Computed values

ωB97M-V//ωB97X-D3(BJ) gives gaseous Si(NC4H8) (name: (pyrrolidino)silicon) (remark: a ground state's spin is unsure) a Si 3p component of the MO hosting the attached electron after geometry relaxation of the anion of 82 %, a N 2p component of the MO hosting the attached electron after geometry relaxation of the anion of 8 %, a share of the attached electron's orbital in the relaxed anion not accounted for by the isolated atoms' occupied shells of 6 % and an RMS radius of the excess-electron orbital in the relaxed anion of 2.5 Å.

ωB97M-V//ωB97X-D3(BJ) gives gaseous SiH (name: silylidyne radical) a Si 3p component of the MO hosting the attached electron after geometry relaxation of the anion of 100 % and an RMS radius of the excess-electron orbital in the relaxed anion of 2.0 Å.

ωB97M-V//ωB97X-D3(BJ) gives gaseous SiMe2(vinyl) (name: dimethyl(vinyl)silicon) a Si 3p component of the MO hosting the attached electron after geometry relaxation of the anion of 59 %, a Si 3s component of the MO hosting the attached electron after geometry relaxation of the anion of 18 %, a C 2p component of the MO hosting the attached electron after geometry relaxation of the anion of 12 %, a H 1s component of the MO hosting the attached electron after geometry relaxation of the anion of 6 % and an RMS radius of the excess-electron orbital in the relaxed anion of 2.0 Å.

ωB97M-V//ωB97X-D3(BJ) predicts that gaseous SiCl(OMe) (name: chloro(methoxo)silicon) has a Si 3p component of the MO hosting the attached electron after geometry relaxation of the anion of 86 %, a Cl 3p component of the MO hosting the attached electron after geometry relaxation of the anion of 5 % and an RMS radius of the excess-electron orbital in the relaxed anion of 2.1 Å.

ωB97M-V//ωB97X-D3(BJ) predicts that gaseous SiEtCl (name: chloro(ethyl)silicon) has a Si 3p component of the MO hosting the attached electron after geometry relaxation of the anion of 88 %, a Cl 3p component of the MO hosting the attached electron after geometry relaxation of the anion of 6 % and an RMS radius of the excess-electron orbital in the relaxed anion of 2.1 Å.

ωB97M-V//ωB97X-D3(BJ) gives gaseous GeH3(SiH3) (name: (silyl)germane) (remark: the ion is at best metastable) a Si 3p component of the MO hosting the attached electron after geometry relaxation of the anion of 31 %, a H 1s component of the MO hosting the attached electron after geometry relaxation of the anion of 21 %, a Ge 4p component of the MO hosting the attached electron after geometry relaxation of the anion of 20 %, a Ge 4s component of the MO hosting the attached electron after geometry relaxation of the anion of 12 %, a Si 3s component of the MO hosting the attached electron after geometry relaxation of the anion of 12 % and a share of the attached electron's orbital in the relaxed anion not accounted for by the isolated atoms' occupied shells of 5 %.

ωB97M-V//ωB97X-D3(BJ) gives gaseous Si(OH)(OtBu)2 (name: bis(tert-butoxo)(hydroxo)silicon) a Si 3p component of the MO hosting the attached electron after geometry relaxation of the anion of 35 %, a Si 3s component of the MO hosting the attached electron after geometry relaxation of the anion of 30 %, an O 2p component of the MO hosting the attached electron after geometry relaxation of the anion of 21 %, a H 1s component of the MO hosting the attached electron after geometry relaxation of the anion of 4 % and an RMS radius of the excess-electron orbital in the relaxed anion of 1.9 Å.

ωB97M-V//ωB97X-D3(BJ) gives gaseous SiH(SiH3)2 (name: hydridobis(silyl)silicon) a Si 3p component of the MO hosting the attached electron after geometry relaxation of the anion of 69 %, a Si 3s component of the MO hosting the attached electron after geometry relaxation of the anion of 19 %, a H 1s component of the MO hosting the attached electron after geometry relaxation of the anion of 10 % and an RMS radius of the excess-electron orbital in the relaxed anion of 2.0 Å.

ωB97M-V//ωB97X-D3(BJ) predicts that gaseous SiH2 (name: silylene) has a Si 3p component of the MO hosting the attached electron after geometry relaxation of the anion of 99 % and an RMS radius of the excess-electron orbital in the relaxed anion of 2.0 Å.

ωB97M-V//ωB97X-D3(BJ) gives gaseous Si(OH)2(OEt) (name: ethoxodihydroxosilicon) a Si 3p component of the MO hosting the attached electron after geometry relaxation of the anion of 37 %, a Si 3s component of the MO hosting the attached electron after geometry relaxation of the anion of 32 %, an O 2p component of the MO hosting the attached electron after geometry relaxation of the anion of 17 %, a H 1s component of the MO hosting the attached electron after geometry relaxation of the anion of 7 %, a share of the attached electron's orbital in the relaxed anion not accounted for by the isolated atoms' occupied shells of 4 % and an RMS radius of the excess-electron orbital in the relaxed anion of 1.8 Å.

ωB97M-V//ωB97X-D3(BJ) predicts that gaseous SiH3I (name: iodosilane) has a Si 3p component of the MO hosting the attached electron after geometry relaxation of the anion of 46 %, an I 5p component of the MO hosting the attached electron after geometry relaxation of the anion of 30 %, a Si 3s component of the MO hosting the attached electron after geometry relaxation of the anion of 14 %, a H 1s component of the MO hosting the attached electron after geometry relaxation of the anion of 7 % and an RMS radius of the excess-electron orbital in the relaxed anion of 2.3 Å.

ωB97M-V//ωB97X-D3(BJ) gives gaseous SiMe(OH)2 (name: dihydroxo(methyl)silicon) a Si 3p component of the MO hosting the attached electron after geometry relaxation of the anion of 44 %, a Si 3s component of the MO hosting the attached electron after geometry relaxation of the anion of 25 %, an O 2p component of the MO hosting the attached electron after geometry relaxation of the anion of 14 %, a C 2p component of the MO hosting the attached electron after geometry relaxation of the anion of 4 %, a H 1s component of the MO hosting the attached electron after geometry relaxation of the anion of 4 % and a share of the attached electron's orbital in the relaxed anion not accounted for by the isolated atoms' occupied shells of 8 %.

ωB97M-V//ωB97X-D3(BJ) predicts that gaseous SeH(SiH3) (name: hydrido(silyl)selenium) (remark: the ion is at best metastable) has a Si 3p component of the MO hosting the attached electron after geometry relaxation of the anion of 43 %, a Se 4p component of the MO hosting the attached electron after geometry relaxation of the anion of 30 %, a Si 3s component of the MO hosting the attached electron after geometry relaxation of the anion of 14 %, a H 1s component of the MO hosting the attached electron after geometry relaxation of the anion of 8 % and an RMS radius of the excess-electron orbital in the relaxed anion of 2.4 Å.

ωB97M-V//ωB97X-D3(BJ) gives gaseous SiCl(OSiH3) (name: chloro(siloxo)silicon) a Si 3p component of the MO hosting the attached electron after geometry relaxation of the anion of 86 %, an O 2p component of the MO hosting the attached electron after geometry relaxation of the anion of 6 %, a Cl 3p component of the MO hosting the attached electron after geometry relaxation of the anion of 5 % and an RMS radius of the excess-electron orbital in the relaxed anion of 2.0 Å.